{"formula": "hexagonal AlBaBO3F2", "sg": "P63/m, No. 176", "xc": "DFT (PBEsol)", "remark": "without LO-TO splitting", "highest-frequency Γ mode without LO–TO splitting [cm⁻¹]": 1275}
{"formula": "Sr2AgO2Br", "sg": "R-3m", "xc": "DFT (PBEsol)", "remark": "without LO-TO splitting", "highest-frequency Γ mode without LO–TO splitting [cm⁻¹]": 545}
{"formula": "La3BiAs2", "sg": "Immm", "xc": "DFT (r2SCAN)", "remark": "without LO-TO splitting", "highest-frequency Γ mode without LO–TO splitting [cm⁻¹]": 154}
{"formula": "D1a Ni4W", "case": "+2% strain along the [100] axis, no transverse cell relaxation", "xc": "CHGNet 0.3.0 (machine-learned potential)", "remark": "without LO-TO splitting", "highest-frequency Γ mode without LO–TO splitting [cm⁻¹]": 213}